formula  symmetry  case  method  result
zincblende GaBi  -  (110) face, slab thickness = 11.2 Å  DFT (PBEsol)  mean distance to the closest neighbouring atom 2.729 angstrom; vertical distance between the film's topmost and bottommost nuclei 9.478 angstrom; minimum interatomic distance 2.709 angstrom
rocksalt HfC  -  (001) face, slab thickness = 6.9 Å  DFT (PBEsol)  mean distance to the closest neighbouring atom 2.262 angstrom; vertical distance between the film's topmost and bottommost nuclei 4.600 angstrom; minimum interatomic distance 2.224 angstrom
NiPdGe2  Pmn21  (100) surface, 5.3 Å film  DFT (r2SCAN)  mean distance to the closest neighbouring atom 2.357 angstrom; vertical distance between the film's topmost and bottommost nuclei 3.542 angstrom; minimum interatomic distance 2.303 angstrom
ScS  -  (001)-oriented film, ca. 8 Å thick, outermost scandium exchanged for indium  DFT (PBEsol)  mean distance to the closest neighbouring atom 2.613 angstrom; thickness d from the bottommost to the topmost atom 6.970 angstrom; shortest interatomic distance between a substituted site and the remainder of the film 2.739 angstrom